Ti3V3C4 (space group P3m1); r²SCAN (remark: doubtful); formation energy -0.68 eV per atom
Al8C3Ge3 (space group No. 12); GGA-PBEsol; formation energy 0.16 eV per atom
ruthenium niobium vanadium nitride RuNb4VN6 (space group No. 156); GGA-PBE (remark: doubtful: it includes the strain energy of another functional's geometry); formation energy -0.74 eV per atom
strontium lanthanum gallium oxide SrLaGaO4 (space group No. 107); GGA-PBE; formation energy -2.79 eV per atom
tantalum niobium sulfide TaNbS5 (space group No. 107); GGA-PBEsol; formation energy -0.51 eV per atom
sodium strontium tantalum sulfide NaSr2TaS6 (space group No. 225); DFT-LDA (remark: doubtful: it includes the strain energy of another functional's geometry); formation energy -1.19 eV per atom
Pt3Au (space group Pm-3m); MACE-MPA-0 (machine-learned potential); formation energy 0.07 eV per atom
cesium lead sulfide Cs2PbS3 (space group No. 63); RPBE (remark: doubtful: it includes the strain energy of another functional's geometry); formation energy -0.62 eV per atom
Y6TeO12 (space group No. 148); GGA-PBEsol (remark: doubtful: it includes the strain energy of another functional's geometry); formation energy -3.25 eV per atom
potassium lead chromium oxide K2Pb2Cr2O7 (space group No. 147); PBE+U; formation energy -1.86 eV per atom
MgSnBi2 intermetallic (space group No. 160); PET-OMat-S (machine-learned potential); formation energy 0.04 eV per atom
silver telluride AgTe (space group No. 216); GGA-PBE; formation energy 0.06 eV per atom
zirconium molybdenum nitride Zr2MoN3 (space group No. 71); DFT-LDA; formation energy -1.60 eV per atom
NbMoNi6 intermetallic (space group No. 187); GGA-PBEsol; formation energy -0.19 eV per atom
C3Si (space group No. 156); GGA-PBE (remark: doubtful: it includes the strain energy of another functional's geometry); formation energy 0.44 eV per atom
Mg2Cd2Se3Te (space group No. 8); PBE+D3(BJ); formation energy -0.80 eV per atom
ordered InP0.2As0.8 (space group No. 119); optB88-vdW (remark: doubtful: it includes the strain energy of another functional's geometry); formation energy -0.20 eV per atom
C14 TaCo2 (space group P63/mmc), spins ferromagnetic; RPBE (remark: doubtful: it includes the strain energy of another functional's geometry); formation energy -0.19 eV per atom
V2Ir3Cu3 intermetallic (space group No. 115); GGA-PBEsol; formation energy -0.12 eV per atom
CoNiSn8 intermetallic (space group No. 21); GGA-PBE (remark: doubtful: it includes the strain energy of another functional's geometry); formation energy -0.05 eV per atom
ordered Si3.5Ge0.5C3 (space group No. 44); PBE+D3(BJ) (remark: doubtful: it includes the strain energy of another functional's geometry); formation energy -0.10 eV per atom
lead mercury selenide PbHgSe2 (space group No. 166); GGA-PBE (remark: doubtful: it includes the strain energy of another functional's geometry); formation energy -0.27 eV per atom
antiperovskite Co3AlC; PET-OMat-S (machine-learned potential); formation energy -0.25 eV per atom
ThHf2O6 (space group C2/m); GGA-PBEsol (remark: doubtful: two programs disagree under PBEsol); formation energy -3.63 eV per atom